DFT results

[r²SCAN] Mn4Rh4C (space group I4/mmm): bulk modulus B_0 = 178 GPa
[r²SCAN] Rh2 S6 Si1 Zn1 (space group Imma, no. 74): mean atomic volume = 17.8 Å3/atom
[r2SCAN+rVV10] YInTe3 (space group Cm): net magnetic moment μ = 0.00 μB/atom
[r²SCAN] Mn1 N2 Ti1 (space group P2/c, no. 13): E_f = -1.20 eV/atom
[r²SCAN] lithium hexafluorosilicate (space group P321, no. 150): bulk modulus B_0 = 53 GPa
[r²SCAN] Fe1 In1 Mg3 N4 (space group P3m1, no. 156): E_f = -0.51 eV/atom
[r²SCAN] Cu1 O3 W1 (space group Cmmm, no. 65): mean atomic volume = 13.1 Å3/atom
[r²SCAN] Sr5PtC2S2 (space group Cmcm) (remark: the magnetic order is undecided): net magnetic moment μ = 0.18 μB/atom
[r2SCAN+rVV10] Sc1 Si1 Te3 (space group R-3, no. 148): mass density = 4.96 g/cm³, energy relative to competing phases = -35 meV per atom, cohesion energy = 4.11 eV/atom
[spin-polarised G0W0 from HSE06] trirutile Ta2VO6: energy of the lowest unoccupied d state relative to the CBM (G0W0 on HSE06) = 0.00 eV
[r2SCAN+U+rVV10] ZnNiSb2O5 (space group P-1): mass density = 5.36 g/cm³, energy relative to competing phases = 161 meV per atom
[r²SCAN] Hf2 O13 Sn4 Ta2 (space group P1, no. 1): mean atomic volume = 14.7 Å3/atom